DFT results

| crystal | case | theory | remark | quadrupole coupling C_Q of ¹⁷O [MHz] | field-gradient asymmetry η |
|---|---|---|---|---|---|
| amorphous InGaZnO4 | O atom (of a hydroxyl; neighbours Ga at 1.84 Å (which has 4 O), In at 2.13 Å (5 O); H at 1.055 Å; 1.05 Å from the defect) at an O vacancy holding two H (charge +2; as one H on metal and a hydroxyl; the missing O was bonded to 3 In; nearest metals In at 2.0 Å, In at 2.1 Å, In at 2.3 Å, Zn at 3.1 Å and In at 3.2 Å) | HSE06 on r²SCAN geometries | such values missed their lab check; a learned potential made the glass | 5.81 | 0.11 |